Computed values

| Compound | Space group | System | Functional | Mean nearest-neighbour (NN) spacing [Å] | Film thickness measured between the outermost atomic centers [Å] | Shortest interatomic distance [Å] |
|---|---|---|---|---|---|---|
| TlTbSe₂ | R3̄m, #166 | (112̄0) surface plane, thickness t = 6.2 Å | DFT-PBEsol | 2.862 | 4.224 | 2.726 |